| Crystal | Space group | Case | Theory | Remark | Result |
|---|---|---|---|---|---|
| B2 TiRu | - | - | PBEsol+DMFT | - | largest screened d-shell local moment in the paramagnetic phase 0.047 μ_B; maximum short-time (τ = 0) d-shell moment 1.556 μ_B; quasiparticle mass renormalization 1.115 |
| Fe3Al2Si | P-3m1 | - | PBEsol+DMFT | - | largest screened d-shell local moment in the paramagnetic phase 0.330 μ_B; maximum short-time (τ = 0) d-shell moment 1.636 μ_B; quasiparticle mass renormalization 1.456 |
| NiAuSn₄ | P4/mmm | - | PBEsol+DMFT | - | largest screened d-shell local moment in the paramagnetic phase 0.045 μ_B; maximum short-time (τ = 0) d-shell moment 0.953 μ_B; quasiparticle mass renormalization 1.074 |
| Nb₂CSb MAX phase | - | - | PBEsol+DMFT | - | largest screened d-shell local moment in the paramagnetic phase 0.078 μ_B; maximum short-time (τ = 0) d-shell moment 1.703 μ_B; quasiparticle mass renormalization 1.081 |
| TiAuGa | F-43m | - | PBEsol+DMFT | - | largest screened d-shell local moment in the paramagnetic phase 0.000 μ_B; maximum short-time (τ = 0) d-shell moment 1.626 μ_B |
| CrFeCoGa | F-43m | on the lattice of CrFeCoSi | PBEsol+DMFT | - | largest screened d-shell local moment in the paramagnetic phase 2.047 μ_B; maximum short-time (τ = 0) d-shell moment 2.430 μ_B |
| 2H-chromium disulfide | P6₃/mmc | - | PBEsol+DMFT | - | largest screened d-shell local moment in the paramagnetic phase 0.071 μ_B; maximum short-time (τ = 0) d-shell moment 1.957 μ_B |
| rhombohedral ferric fluoride | R-3c | - | PBEsol+DMFT | not the ground state | largest screened d-shell local moment in the paramagnetic phase 4.799 μ_B; maximum short-time (τ = 0) d-shell moment 4.818 μ_B |
| β-niobium subnitride | P-31m | - | PBEsol+DMFT | - | largest screened d-shell local moment in the paramagnetic phase 0.000 μ_B; maximum short-time (τ = 0) d-shell moment 1.674 μ_B; quasiparticle mass renormalization 1.093 |
| delafossite copper aluminum dioxide | R-3m | +1.5% biaxial strain in the (10-10) plane | PBEsol+DMFT | - | largest screened d-shell local moment in the paramagnetic phase 0.006 μ_B; maximum short-time (τ = 0) d-shell moment 0.354 μ_B |
| Fe₃Ti₂Si | P-3m1 | - | PBEsol+DMFT | - | largest screened d-shell local moment in the paramagnetic phase 0.047 μ_B; maximum short-time (τ = 0) d-shell moment 1.628 μ_B |
| WNi₂Al | P6₃/mmc | - | PBEsol+DMFT | - | largest screened d-shell local moment in the paramagnetic phase 0.062 μ_B; maximum short-time (τ = 0) d-shell moment 1.027 μ_B; quasiparticle mass renormalization 1.167 |
| LaSc₂Ni | P4/mmm | - | PBEsol+DMFT | - | largest screened d-shell local moment in the paramagnetic phase 0.076 μ_B; maximum short-time (τ = 0) d-shell moment 1.025 μ_B; quasiparticle mass renormalization 1.055 |
| MnCoAl | P4/nmm | - | PBEsol+DMFT | - | largest screened d-shell local moment in the paramagnetic phase 0.691 μ_B; maximum short-time (τ = 0) d-shell moment 2.014 μ_B; quasiparticle mass renormalization 2.174 |
| FeCu₄S₄ | I-42m | at 4.5 GPa | PBEsol+DMFT | - | largest screened d-shell local moment in the paramagnetic phase 2.728 μ_B; maximum short-time (τ = 0) d-shell moment 2.948 μ_B |
| MnAg₂AuS₄ | I-42m | - | PBEsol+DMFT | - | largest screened d-shell local moment in the paramagnetic phase 2.822 μ_B; maximum short-time (τ = 0) d-shell moment 3.225 μ_B |